With HSE06 on r²SCAN geometries, we obtain for a Ga atom (bonded to 4 O; 2.98 Å from the defect) at interstitial H (charge -1; as a hydroxyl; nearest metals Ga at 2.3 Å, Zn at 2.5 Å, Ga at 2.8 Å, Zn at 2.8 Å and Ga at 2.9 Å) in amorphous In-Ga-Zn oxide (In:Ga:Zn = 1:3:2) (remark: such values missed their lab check; a learned potential made the glass; metals trap two of the electrons, and in HSE06 such forms are almost never as stable as charge +1) a NQCC C_Q for Ga-71 of 19.8 MHz.
With HSE06, we obtain for Rh on the Si site in 4H-silicon carbide (on the hexagonal site of Si, net spin 1 μB at charge 0 and 2 μB at charge -1) (remark: such values missed their lab check) a reorganisation energy λ for q = 0, starting at the q = -1 equilibrium geometry of 0.31 eV, a Huang–Rhys factor S for relaxation in charge state 0 from the geometry of charge state -1 of 4.7, an effective phonon energy ħΩ in charge state 0, along the 0/-1 configuration coordinate of 57 meV, a reorganisation energy λ for q = -1, starting at the q = 0 equilibrium geometry of 0.32 eV, a Huang–Rhys factor S for relaxation in charge state -1 from the geometry of charge state 0 of 4.6 and an effective phonon energy ħΩ in charge state -1, along the 0/-1 configuration coordinate of 59 meV.
Calculations on an Au substitutional in diamond-cubic germanium (net spin 1 μB at charge 0 and 0 μB at charge -1) with HISS (remark: the spin is unsure) yield a ΔQ (0/-1) of 2.49 amu^½ Å and a largest atomic displacement between the 0 and -1 charge states of 0.09 Å.
Calculations on the model's 55 O atoms bonded to three Al in the amorphous Al2O3 in a stack of amorphous Al2O3 film on ZnO(11-20) with PBEsol on HSE06 geometries (remark: atoms' shifts narrowly missed their lab check; one small model of the interface; includes this model's interface dipole) yield an avg. initial-state O 1s CLS vs. mean BE in the ZnO interior of -0.77 eV, a lowest value of the initial-state O 1s core-level shift (CLS) with the mean line inside the ZnO set to zero of -1.46 eV and a highest initial-state O 1s core-level shift with respect to the mean in the ZnO interior of 0.15 eV.
Calculations on an O atom (bonded to 1 In, 1 Ga and 1 Zn; 3.17 Å from the defect) at an O vacancy holding one H (charge +1; as H on metal; the missing O was bonded to 2 In, 1 Ga and 1 Zn; nearest metals In at 2.1 Å, Zn at 2.2 Å, Ga at 2.2 Å, In at 2.8 Å and Ga at 3.3 Å) in amorphous InGaZnO4 (cooled at 3 K/ps) with r2SCAN (remark: not checked against measurements; a learned potential made the glass; includes a lasting rearrangement of the glass; without the cell's charged background, about 0.2 eV higher per unit of positive charge; with the core hole its sign may differ) yield an initial-state O 1s core-level shift (CLS) from the mean O binding energy in the defect-free film of 0.17 eV and a defect-induced initial-state shift in the O 1s binding energy of the same atom of -0.14 eV.
Calculations on the bcc Mo(110) / 14.2 O atoms per nm² / bcc W(110) junction (listed from the bottom up, strained by up to 0.3%, close-packed rows parallel) with LAK + Landauer transport (remark: the same calculation in r2SCAN missed its lab check on sharp joins of pure metals; an idealized interface) yield a RA product of 5.29 fΩ m², an electron reflection coefficient R (mean), bottom Mo side incidence of 86.1 %, an average probability that an electron coming from the upper W is reflected of 77.9 % and a Landauer G/A of 0.1550 ×10¹⁵ S/m².
With rev-vdW-DF2, we obtain for the reaction Ta(NH3)F2* → Ta(NH2)(HF)F* on N-terminated ε-TaN(10-11) (remark: this method missed its lab check; only an estimate, as no saddle converged; further bonds break past the saddle) an activation energy from the adsorbed reactant of 2.18 eV.
Calculations on the reaction N-H* + MoO2Cl2 → N-MoO2Cl* + HCl at a full inhibitor layer of trichloro(propyl)silane (bound by Si(nPr)Cl3 + H* → SiC3H7Cl2* + HCl; 2.6 per nm²), less one molecule per cell, on amorphous Si3N4 film surface with NH2 and NH site densities of 4.3 and 4.3 nm⁻², respectively (1.16 nm² cell) with r²SCAN+rVV10 (remark: not checked against measurements; from a constrained structure, not a true saddle; its edge-sharing tetrahedra may be unusually reactive; one patch of a glass that a learned potential made; the slab has a lower form) yield a TS energy relative to separated reactants of 0.23 eV and an Ea from the adsorbed state of 0.84 eV.
With rev-vdW-DF2, we obtain for NC(O)O adsorbed on the Cu(111) surface a Bader net charge Q_ads of -1.27 e, a ΔΦ (after minus before adsorption) at one adsorbate per 0.9 nm² of 1.30 eV and a highest harmonic vibrational frequency of the adsorbate of 1603 1/cm.
Calculations on the gas-phase reaction AlF3(AsH3) → AlF3 + AsH3 with a collision-limit estimate on PBE0-D3(BJ) (remark: not checked against measurements) yield an upper limit of log10 k∞ (k∞ in s⁻¹) at 200 °C of 8.8, an upper limit of log10 k∞ (k∞ in s⁻¹) at 300 °C of 10.2 and an upper limit of log10 k∞ (k∞ in s⁻¹) at 400 °C of 11.1.
Calculations on the etch step (*Si)SiF3 + HF(g) + NH3(g) → *SiH + NH3(g) + SiF4(g) (HF breaking the last Si-Si back bond, with NH3 as the proton's relay; once the site has reacted with 2 HF) on (111) surface of silicon with one H atop every top-layer Si atom (1.15 nm² cell) with rev-vdW-DF2//r²SCAN+rVV10 (remark: not checked against measurements) yield a ΔEco-ads of the two molecules prior to reaction (negative means binding) of -0.91 eV, an energy of the separated products relative to the separated reactants of -1.59 eV, a ΔE from separated reactants to adsorbed products, prior to desorption of -1.93 eV and a desorption energy (E_des) of both product molecules of 0.35 eV.
With HSE06, we obtain for Ta on the Nb site in trigonal LN (remark: the carriers may be the host's own; a charge may not be stable; a further charge may be stable) a most positive thermodynamically stable charge state of 4 e.
Calculations on benzotriazole adsorbed on bare β-Mo2N(001) (coverage 0.69 per nm², intact) with r²SCAN+rVV10 (remark: the surface is metastable, as it has a lower form) yield a sum of the net atomic Bader charges over the adsorbate of -1.38 e and a work function shift upon adsorption of -0.15 eV.
Calculations on the mean line of the regular Al atoms inside the amorphous Al2O3 in a stack of bilayer of a-Al2O3 on top of a-In3GaZn2O8 with PBEsol ΔSCF on HSE06 geometries (remark: one small model of the interface) yield an Al 2p core-level binding energy referenced to the a-In3GaZn2O8 VBM (calibrated against one experimental line) of 73.21 eV.
Calculations on BH2Br adsorbed on the W(110) surface with r²SCAN+rVV10//rev-vdW-DF2 (remark: the same calculation in rev-vdW-DF2 missed its lab check) yield a surface binding energy of the adsorbate, Eb (negative if bound) of -3.43 eV and an energy of formation from BH3(g), HBr(g) and H2(g) of -4.27 eV.
Calculations on YAu2 in I4/mmm (r2SCAN structure) with PBEsol + Boltzmann transport with a constant mean free path (remark: not checked against measurements) yield a Δρ⊥/ρ0 (orbital, averaged over three axes, Bλ = 100 T·nm) of 0.48 %, a Δρ⊥/ρ0 (orbital, averaged over three axes, Bλ = 1000 T·nm) of 21 %, an orbital magnetoresistance with field parallel to current (average of three axes, B times mean free path = 100 T nm) of 0.27 % and an orbital magnetoresistance with field parallel to current (average of three axes, B times mean free path = 1000 T nm) of 13 %.